Si3CGe2 in I-4m2
functional: PET-OMAD-S (machine-learned potential)
min. optical phonon freq. at Γ (imag. as negative): 92.43 cm⁻¹

CaMg$_2$Al$_2$N$_4$ in Cm, #8
functional: r2SCAN
min. optical phonon freq. at Γ (imag. as negative): 123.8 cm⁻¹
direction-averaged optical dielectric constant: 4.765
long-wavelength index of refraction (isotropic average): 2.183